Task: estimate the r2SCAN+D3(BJ) result for the (100) surface of Au2Ag (Cmcm) (4.1 Å film) (remark: doubtful).
Answer: density of states within about 0.2 eV of the Fermi energy 0.273 states/eV per atom

Q: What does PBEsol give for tetragonal Ta₃TiVC₅ (I4mm, #107)?
A: The density of states within about 0.2 eV of the Fermi energy is 0.392 states/eV per atom, the VRH shear modulus G is 226.2 GPa, the E_VRH is 549.8 GPa, the elastic stiffness constant C11 is 617.5 GPa, the elastic stiffness constant C12 is 227.4 GPa and the elastic stiffness constant C13 is 123.9 GPa.

Q: What does PBEsol give for InGa4AsSb4 (R3m)?
A: The density of states within about 0.2 eV of the Fermi energy is 0.045 states/eV per atom, the VRH shear modulus G is 28.18 GPa, the E_VRH is 71.46 GPa, the elastic stiffness constant C11 is 91.16 GPa, the elastic stiffness constant C12 is 32.92 GPa and the elastic stiffness constant C13 is 27.42 GPa.

Task: estimate the PBEsol result for the (0001) surface of Mg2Ga (P63/mmc) (14.4 Å film).
Answer: density of states within about 0.2 eV of the Fermi energy 0.386 states/eV per atom